α-cristobalite SiO2(101) surface with 4.9 single silanol groups per nm², band of the torsion of OH bonded to Hf (one mode per cell) at the reacting site before the step Hf-O-H* + SiH3(NiPr2) → Hf-O-SiH3* + HNiPr2 (earlier: HfCl4 binds at O-H and loses Cl as HCl, then H2O replaces the grafted group's Cl with OH, releasing HCl (three times)), 1.6 nm² cell | r2SCAN+rVV10 (remark: less sure, as it couples to atoms that were held) | contrib. of named motion to band: 79 %
gas-phase reaction InHEt2 → InHEt + Et | PBE0-D3(BJ) | d(In-C) to the leaving ligand in the reactant: 2.173 Å | Wiberg-Mayer bond order to the leaving group (total): 0.85 | relaxed bond stiffness (inverse compliance) of the bond being cleaved: 179 N/m | sum of Bader atomic charges over the leaving ligand in the reactant: -0.39 e | bond snapping energy (electronic, unrelaxed fragments): 280 kJ/mol
cubic Si (space group Fd-3m), Si PKA, bonded to 4 Si, 144-atom cell at 0 K, kicked along [-0.6 1 -0.49], 18° from pointing at a bonded neighbour, on a line that passes 0.7 Å from the Si atom 2.2 Å ahead | r2SCAN molecular dynamics | maximum PKA displacement at a recoil energy of 6.91 eV: 0.84 Å | maximum PKA displacement at a recoil energy of 8.29 eV: 0.92 Å | maximum PKA displacement at a recoil energy of 9.95 eV: 1.02 Å | maximum PKA displacement at a recoil energy of 11.9 eV: 1.16 Å | maximum PKA displacement at a recoil energy of 13.1 eV: 1.26 Å | maximum PKA displacement at a recoil energy of 14.3 eV: 1.39 Å
OH-terminated amorphous HfO2 (6.7 OH nm⁻²), reaction O-H* + Hf(MeCp)2Me(OMe) → O-Hf(MeCp)2(OMe)* + CH4 (Hf(MeCp)2Me(OMe) = methoxo(methyl)bis(methylcyclopentadienyl)hafnium) at a full inhibitor layer of butanethiol (bound by BuSH + OH* → C4H9S* + H2O; 3.3 per nm²), 1.19 nm² cell, gas at 10 Pa | transition-state theory on optB88-vdW//r2SCAN+rVV10 (remark: not checked against measurements; a surface atom is drawn up, over an unknown barrier; an unconfirmed saddle; one patch of a glass that a learned potential made; the separated products may be too high; with estimated vibrations) | lg(r_net / s⁻¹) per site, competing pathways excluded, T = 150 °C: -21.5 | lg(r_net / s⁻¹) per site, competing pathways excluded, T = 250 °C: -18.1 | lg(r_net / s⁻¹) per site, competing pathways excluded, T = 350 °C: -16.0
ZnO (wurtzite, [V_O] = 6.25% of O sites, uncompensated), stress-free, Zn48O45 cell | DFT (PBEsol) (remark: not checked against measurements) | static dielectric constant perpendicular to c at fixed strain: 10.44 | κ33 (static, fixed strain): 11.27
non-crystalline In-Ga oxide of metal composition In:Ga = 3:1, O atom (bonded to 2 In and 1 Ga at 1.83 to 2.17 Å) (the lower in coupling of 2 such), defect-free, quenched sample 2 | LAK on r2SCAN geometries (remark: such values missed their lab check; a learned potential made the glass) | C_Q(¹⁷O): 4.24 MHz
CHCHCHCHC(C)O(ads) → CCHCHCHC(C)O(ads) + H(ads) on the Ir(211) surface | rev-vdW-DF2 (remark: this method missed its lab check) | forward activation barrier from the adsorbed reactant: 0.78 eV
GaAs, Vac_Ga–H_i complex, charge -1, spin 1/2, about Cs symmetry, nucleus: H with 1 As at 1.51 Å, part of the defect, 2.86 Å from the atom with the most spin | hybrid DFT (HSE06) (remark: probably depends on the cell's size) | ¹H HFC Axx (principal value of smallest magnitude): 0.74 MHz | median-magnitude eigenvalue of A(¹H): 2.24 MHz | largest-magnitude principal value of the ¹H hyperfine tensor: -2.63 MHz
an extra Bi atom in amorphous Ta36Si14N50, relaxed from the largest voids, mean over sites | RPBE on r2SCAN geometries (remark: the same calculation in r2SCAN missed its lab check; a learned potential made the glass; some hops end in hardly any well; the glass settled further at some sites; other atoms move most in some hops; single hops understate the barrier to diffusion) | lowest single-hop migration barrier: 2.07 eV | insertion energy at the transition state of the easiest hop, with respect to bulk Bi: 4.53 eV
OH-terminated amorphous Al2O3 (7.2 OH nm⁻²), reaction MoCl5 → MoCl4* + Cl* at a full inhibitor layer of iodoethane (bound by EtI + H* → C2H5* + HI; 4.5 per nm²), less one molecule per cell,, 1.11 nm² cell, gas at 10 Pa | transition-state theory on rev-vdW-DF2//r2SCAN+rVV10 (remark: not checked against measurements; a higher saddle may lie on the way; an unconfirmed saddle; one patch of a glass that a learned potential made; the slab has a lower form; with estimated vibrations) | Arrhenius activation energy at 400 °C, relative to the adsorbed state: 0.45 eV | log k (base 10, k in s⁻¹) for the surface reaction from the adsorbed state at 400 °C: 8.6 | log10(forward TOF / s⁻¹) at 400 °C, without the back reaction: -0.3
non-crystalline InGaZnO4, O atom (bonded to 1 Ga and 2 Zn; 3.01 Å from the defect) at an O vacancy holding one H (charge -1; as H on metal; the missing O was bonded to 1 Ga and 2 Zn; nearest metals Ga at 1.8 Å, Zn at 2.1 Å, In at 2.5 Å, Zn at 3.0 Å and Zn at 3.4 Å) | LAK on r2SCAN geometries (remark: such values missed their lab check; a learned potential made the glass; metals trap two of the electrons, and in HSE06 such forms are almost never as stable as charge +1; includes a lasting rearrangement of the glass; the sign means little, as η is near 1) | C_Q(¹⁷O): -3.28 MHz
Si0.5Ge0.5(100), with OH on each dimer's Si and H on its Ge, on alternate sides of the row, O atom (in CO2; bonded to C; accepting an H bond from O) of reacted CO2 (inserted into a surface Ge-Si bond), coverage 0.82 per nm² | PBEsol ΔSCF on r2SCAN+rVV10 geometries (remark: one random arrangement of the alloy; other products may be lower; less sure, as electrons probably drifted into a level that the hole pulls down) | O 1s binding energy (referenced to the vacuum level of the adsorbate-free surface, calibrated to one measured line): 535.93 eV